Q: What does r²SCAN-D4/SMD//B3LYP-D4 give for the aqueous oxidation of the Si-P bond of SiH2(OH)-PH2 (a cluster model of phosphorus-doped silicon) by peracetic acid (3 further explicit waters, etchant at 1 mol/L, multistep oxidation) (remark: this method missed its lab check; in ωB97M-V/SMD it lies below a neighboring minimum, so is no barrier from that side)?
A: The Gibbs energy of the fifth transition state relative to the separated reactants (Si-P breaks and 2 H transfers, 25 °C) is -313.5 kJ/mol.

Q: What does ωB97M-V/SMD//B3LYP-D4 give for aqueous-phase Si–N bond breaking by HF in silicon nitride modeled by the Si(NH$_{2}$)$_{3}$-N(SiH$_{3}$)$_{2}$ cluster (microsolvated by 3 extra waters, 1 mol/L etchant, associative route) (remark: this method missed its lab check; in ωB97M-V/SMD it lies below a neighboring minimum, so is no barrier from that side)?
A: The free energy of TS5 (Si-N bond breaking) at 25 °C with respect to the separated reactants is 7.0 kJ/mol.

Task: estimate the r²SCAN-D4/SMD//B3LYP-D4 result for the aqueous cleavage of the Si-N bond of Si(SiH3)(NH2)2-NHSiH3 (a cluster model of silicon-rich nitride) by HF (microsolvated by 3 extra waters, 1 mol/L etchant, associative route) (remark: this method missed its lab check).
Answer: relative Gibbs energy of TS5 (H transfer, 25 °C, separated reactants = 0) -22.1 kJ/mol, Gibbs energy change from the separated reactants to the fifth intermediate (adduct) at 25 °C -22.2 kJ/mol and free energy of the product complex with respect to the isolated reactants at 25 °C -77.7 kJ/mol

Q: What does ωB97M-V/C-PCM//B3LYP-D4 give for the aqueous cleavage of the Ge-O bond of GeF3-OSiH3 (a cluster model of SiGe's oxide) by HF (3 further explicit waters, etchant at 1 mol/L, associative path) (remark: this method missed its lab check)?
A: The free energy of TS5 (Ge-O bond breaking) at 25 °C with respect to the separated reactants is -0.2 kJ/mol and the free energy of the product complex with respect to the isolated reactants at 25 °C is -44.2 kJ/mol.

Q: What does LC-ωPBE-D3(BJ)/SMD//B3LYP-D4 give for the breaking of the Si-N bond in a cluster model of SiCN, Si(CH$_{3}$)(NH$_{2}$)$_{2}$-NHSiH$_{3}$, on reaction with HF in the aqueous phase (microsolvated by 3 extra waters, 1 mol/L etchant, associative route) (remark: this method missed its lab check; in ωB97M-V/SMD it lies below a neighboring minimum, so is no barrier from that side)?
A: The relative Gibbs energy of TS5 (H transfer, 25 °C, separated reactants = 0) is -9.8 kJ/mol.

Task: estimate the ωB97M-V/C-PCM//B3LYP-D4 result for H$_{3}$PO$_{4}$-mediated aqueous Si–O bond hydrolysis in the SiF$_{3}$-OSi(NH$_{2}$)$_{3}$ cluster model of SiO_xN_y (microsolvated by 3 extra waters, 1 mol/L etchant, associative route) (remark: this method missed its lab check).
Answer: relative Gibbs energy of TS5 (H transfer, 25 °C, separated reactants = 0) 19.1 kJ/mol, Gibbs energy change from the separated reactants to the fifth intermediate (adduct) at 25 °C 6.9 kJ/mol, relative free energy of TS6 (Si-O scission, 25 °C, isolated reactants = 0) 15.0 kJ/mol and free energy of the product complex with respect to the isolated reactants at 25 °C -6.4 kJ/mol

Task: estimate the ωB97M-V/SMD//B3LYP-D4 result for the aqueous cleavage of the Si-N bond of Si(NH2)2F-NHSiH3 (a cluster model of silicon nitride) by H2O2 (keeping its O-O bond) (microsolvated by 3 extra waters, 1 mol/L etchant, associative route) (remark: this method missed its lab check).
Answer: Gibbs energy of the fifth transition state relative to the separated reactants (Si-O forms, 25 °C) 31.4 kJ/mol, Gibbs energy change from the separated reactants to the fifth intermediate (adduct) at 25 °C -33.3 kJ/mol, free-energy change for forming the sixth intermediate (adduct) from the separated reactants at 25 °C -6.8 kJ/mol, Gibbs energy of the seventh transition state relative to the separated reactants (H transfer, 25 °C) 8.2 kJ/mol, Gibbs free energy of intermediate 7 (adduct) relative to the separated reactants at 25 °C -6.4 kJ/mol and Gibbs energy of the eighth transition state relative to the separated reactants (Si-N breaks, 25 °C) 9.1 kJ/mol

Q: What does ωB97M-V/SMD//B3LYP-D4 give for Si–O bond scission by HF$_{2}$⁻(aq) in the As-doped oxide cluster model SiF$_{3}$-OAs(OH)$_{2}$ (microsolvated by 3 extra waters, 1 mol/L etchant, associative route) (remark: this method missed its lab check; in ωB97M-V/SMD it lies below a neighboring minimum, so is no barrier from that side)?
A: The Gibbs free energy change from the isolated reactants to the fifth transition state, which involves 3 hydrogen transfers, at 25 °C is -24.8 kJ/mol.